First-principles data

compound	case	method	remark	result
heavily doped GaAs (F-43m) with 1.56% substitution of Ga by Cd ([Cd] = 3.4×10²⁰ cm⁻³)	periodic dopants in charge state q = 0, undoped lattice parameters from r2SCAN, w/o SOC	TASK on r²SCAN geometries	not checked against measurements	free holes per dopant 1
InAs (F-43m) with C on 3.12% of the As sites (5.6×10²⁰ cm⁻³)	periodic array of neutral dopants, at the undoped r2SCAN+rVV10 lattice, no spin-orbit coupling	r2SCAN	not checked against measurements	free holes per dopant 1
gallium-doped 4H-SiC (P6_3mc) containing 1.3×10²¹ cm⁻³ of substitutional Ga_Si (2.78% of that sublattice)	ordered neutral h-site dopants, 4 C neighbors, undoped-host lattice (r2SCAN), site sym. 3m, w/o SOC	TASK on r²SCAN geometries	not checked against measurements; another form is close in energy, and other methods may prefer it	free holes per dopant 1
Si3Ge (P-4m2) with Ga on 6.25% of the Ge sites (7.5×10²⁰ cm⁻³)	ordered alloy, periodic array of neutral dopants, at the undoped r2SCAN lattice, no spin-orbit coupling	r2SCAN	not checked against measurements	free holes per dopant 1
GaN (P63mc) with Zn on 1.39% of the Ga sites (6.1×10²⁰ cm⁻³)	periodic array of neutral dopants, at the undoped r2SCAN lattice, no spin-orbit coupling	LAK on r²SCAN geometries	not checked against measurements	free holes per dopant 1
InP (F-43m) with Cd on 1.56% of the In sites (3.1×10²⁰ cm⁻³)	periodic array of neutral dopants, at the undoped r2SCAN+rVV10 lattice, no spin-orbit coupling	TASK on r²SCAN geometries	not checked against measurements	free holes per dopant 1
aluminum-doped 4H-SiC (P6_3mc) containing 3.0×10²¹ cm⁻³ of substitutional Al_Si (6.25% of that sublattice)	ordered neutral h-site dopants, 4 C neighbors, undoped-host lattice (r2SCAN), site sym. 3m, w/o SOC	TASK on r²SCAN geometries	not checked against measurements; another form is close in energy, and other methods may prefer it	free holes per dopant 1
heavily doped InAs (F-43m) with 1.56% substitution of As by Ge ([Ge] = 2.8×10²⁰ cm⁻³)	periodically repeated neutral impurity, at the pure host's r2SCAN+rVV10 lattice constants, SOC not included	TASK on r²SCAN geometries	not checked against measurements	free holes per dopant 1
Si3Ge (P-4m2) with In on 1.56% of the Ge sites (1.9×10²⁰ cm⁻³)	ordered alloy, periodic array of neutral dopants, at the undoped r2SCAN lattice, no spin-orbit coupling	r2SCAN	not checked against measurements	free holes per dopant 1
heavily doped GaAs (F-43m) with 3.7% substitution of As by Si ([Si] = 8.1×10²⁰ cm⁻³)	periodic dopants in charge state q = 0, undoped lattice parameters from r2SCAN, w/o SOC	TASK on r²SCAN geometries	not checked against measurements	free holes per dopant 1
2H polytype of WSe2 (P63/mmc) with niobium replacing 12.5% of the tungsten (2.0×10²¹ dopant atoms per cm³)	bulk layered structure, periodically repeated neutral impurities, r2SCAN+rVV10 lattice of the pure host, spin-orbit coupling not included	HSE06 on r²SCAN+rVV10 geometries	not checked against measurements	free holes per dopant 1; computed energy gap of the pure host crystal 1.496 eV
heavily doped SiGe (F-43m) with 3.7% substitution of Ge by Ga ([Ga] = 8.7×10²⁰ cm⁻³)	ordered alloy supercell, periodic charge-neutral doping, pristine r2SCAN lattice constants, SOC not included	LAK on r²SCAN geometries	not checked against measurements	free holes per dopant 1
Ge (Fd-3m) with Al on 0.463% of the Ge sites (2.0×10²⁰ cm⁻³)	periodic array of neutral dopants, at the undoped r2SCAN lattice, no spin-orbit coupling, conduction band edge taken at L	r2SCAN	not checked against measurements	free holes per dopant 1
heavily doped InP (F-43m) with 3.12% substitution of P by Si ([Si] = 6.1×10²⁰ cm⁻³)	periodically repeated neutral impurity, at the pure host's r2SCAN+rVV10 lattice constants, SOC not included	r2SCAN	not checked against measurements	free holes per dopant 1
diamond-structure Ge (Fd-3m) in which B replaces 1.56% of the atoms (N_B = 6.8×10²⁰ cm⁻³)	periodic arrangement of neutral dopant atoms, undoped bulk r2SCAN cell dimensions, without spin-orbit coupling, E_CBM evaluated at L	r2SCAN	not checked against measurements	free holes per dopant 1
2H-WSe2 (P63/mmc) substitutionally doped with arsenic to 5.0×10²⁰ cm⁻³ (1.56% of the selenium sites)	bulk layered structure, periodically repeated neutral impurities, r2SCAN+rVV10 lattice of the pure host, spin-orbit coupling not included	LAK on r²SCAN+rVV10 geometries	not checked against measurements	free holes per dopant 1